Simulation summary

In3GaP2As2(010) surface (Cm, #8) (slab thickness = 4.2 Å) was studied in PET-OMat-S (machine-learned potential), where its E_surf equals 0.42 J/m2. Within PBE+D4, CdZnTe2(11-20) surface (P3m1, #156) (slab thickness = 8.8 Å) (remark: doubtful: it includes the strain energy of another functional's geometry) is found to have an E_surf of 0.33 J/m2. Within r²SCAN+D3(BJ), Hg4ZnS5(11-20) surface (R3m, #160) (slab thickness = 8.3 Å) (remark: doubtful: it includes the strain energy of another functional's geometry) is found to have an E_surf of 0.35 J/m2. Within PET-OMat-S (machine-learned potential), Al4P2AsSb(010) surface (Cm, #8) (slab thickness = 10.1 Å) is found to have an E_surf of 0.64 J/m2. InAl4(110) surface (I4/mmm, #139) (slab thickness = 4.2 Å) was studied in DFT-PBE, where its E_surf equals 0.75 J/m2. ZrTiPt2Si2(100) surface (Pmn21, #31) (slab thickness = 3.9 Å) was studied in PET-OMat-S (machine-learned potential), where its E_surf equals 2.03 J/m2. MnP-type NiSi(010) surface (slab thickness = 10.2 Å) was studied in PW91 (remark: doubtful: it includes the strain energy of another functional's geometry), where its E_surf equals 1.80 J/m2. Within DFT-PBEsol, HfSnSe4(001) surface (I41/a, #88) (slab thickness = 6.9 Å) is found to have an E_surf of 0.47 J/m2. Within PET-OMAD-S (machine-learned potential), NiAs-type PdSb(11-20) surface (slab thickness = 6.1 Å) is found to have an E_surf of 0.88 J/m2. chalcopyrite-type CuInTe2(110) surface (slab thickness = 4.3 Å) was studied in DFT (LDA), where its E_surf equals 0.42 J/m2. TiSi(010) surface (Cmmm, #65) (slab thickness = 8.4 Å) was studied in DFT-PBE, where its E_surf equals 1.17 J/m2. Within MACE-MPA-0 (machine-learned potential), Co2GeSi(100) surface (P21, #4) (slab thickness = 9.1 Å) is found to have an E_surf of 1.43 J/m2. Ge5Si2C(11-20) surface (P3m1, #156) (slab thickness = 5.7 Å) was studied in DFT-PBEsol, where its E_surf equals 0.59 J/m2. MgCdTe2(11-20) surface (P3m1, #156) (slab thickness = 6.8 Å) was studied in DFT (LDA), where its E_surf equals 0.38 J/m2. The (001) surface of HfGeO4 (I41/a) (10.6 Å film) was studied in MACE-MPA-0 (machine-learned potential), where its E_surf equals 0.89 J/m2. Within PET-MAD-S 1.6 (machine-learned potential), wurtzite HgS(11-20) surface (P63mc, #186) (slab thickness = 6.2 Å) (remark: doubtful: the cells may differ in a second way, such as a distortion that only some of them made, so their differences needn't come from the stated change) is found to have an E_surf of 0.12 J/m2. As measured, Ta (Im-3m) has a mean surface energy of 2.5 J/m² (solid at melting point). Within DFT-PBE, body-centered cubic Ta(111) surface (slab thickness = 10.4 Å) (remark: doubtful: it includes the strain energy of another functional's geometry) is found to have an E_surf of 2.72 J/m2. cuprite-type Ag2O(111) surface (Pn-3m, #224) (slab thickness = 5.4 Å) was studied in SevenNet-0 (machine-learned potential), where its E_surf equals 0.46 J/m2. The (100) surface of TiMo (Cmmm) (11.1 Å film) was studied in DFT (LDA) (remark: doubtful: it includes the strain energy of another functional's geometry), where its E_surf equals 2.85 J/m2. Within DFT-r2SCAN, the (10-10) surface of Ga3PAs2 (P63mc) (10.2 Å film) (remark: doubtful: it includes the strain energy of another functional's geometry) is found to have an E_surf of 0.66 J/m2. Within revPBE, O3-LiMoO2(11-20) surface (slab thickness = 4.1 Å) (remark: doubtful: it includes the strain energy of another functional's geometry) is found to have an E_surf of 1.53 J/m2. Within DFT-PBE, TiCrN2(110) surface (P4/mmm, #123) (slab thickness = 8.3 Å) (remark: doubtful: it includes the strain energy of another functional's geometry) is found to have an E_surf of 1.12 J/m2. RuIn3(001) surface (P42/mnm, #136) (slab thickness = 3.6 Å) was studied in DFT-r2SCAN, where its E_surf equals 1.32 J/m2. ScMn2 Laves phase(10-10) surface (slab thickness = 12.6 Å) was studied in DFT-PBEsol (remark: doubtful), where its E_surf equals 2.21 J/m2.